Computed values

Crystal  System  Method  Remark  Infrared band strength per cell for out-of-plane polarisation [km/mol]
Q³ α-cristobalite SiO2(101) surface (4.9 SiOH nm⁻²)  band of the C-C stretch of CH3 bonded to C (mixed with the rock of CH3 bonded to C; the lower in wavenumber of 2 such; 4 modes per cell) at the reacting site after the step O-H* + Hf(NEt2)4 → O-Hf(NEt2)3* + HNEt2, A_cell = 1.6 nm²  rev-vdW-DF2  not checked against measurements; the product may have lower forms  23
(001)-oriented silicon (2×1 surface, bare apart from the active site)  band of the bend of SiH bonded to Ge and two Si (2 modes per cell) at the reacting site before the step H* + H* → H2(g) (at the two atoms of one dimer (Si-H and Ge-H)), A_cell = 2.4 nm²  r2SCAN+rVV10  not checked against measurements  0.1
amorphous InGaZnO4 with 6.9 OH per nm²  band of the bend of OH bonded to two Zn (the higher in wavenumber of 2 such; one mode per cell) at the reacting site after the step O-H* + SiH3(NiPr2) → O-SiH3* + HNiPr2, 1.2 nm² cell  PBEsol  not checked against measurements; one small patch, and a learned potential made the glass; the product may have lower forms  0.0